Calculations on clinopyroxene zinc metasilicate(100) (outermost layer a half layer of Zn, subsurface 2 O) with r²SCAN yield a mean surface energy of 0.98 J/m², a filled surface states above valence top of 0.15 eV, an empty surface states below conduction bottom of 0.21 eV and a mean tensile surface stress averaged over directions of -1.3 N/m. Calculations on Sc2AlSi2(100) in P4/mbm (outermost layer Al, subsurface Si and, on the other side, outermost layer Si, subsurface Sc) with r²SCAN yield a mean surface energy of 1.40 J/m² and a mean tensile surface stress averaged over directions of 1.0 N/m. With r²SCAN, we obtain for the (001) surface of Y3Cu4Ge4 in Immm (ending in half a plane of Y over 2 Cu and, on the other side, ending in half a plane of Y over YGe2) a mean surface energy of 1.50 J/m² and a mean tensile surface stress averaged over directions of 0.8 N/m. Calculations on BaPdAs(10-10) in P-6m2 (outermost layer Pd, subsurface As and, on the other side, outermost layer Ba, subsurface As) with r2SCAN+rVV10 yield a mean surface energy of 1.12 J/m² and a mean tensile surface stress averaged over directions of 0.3 N/m.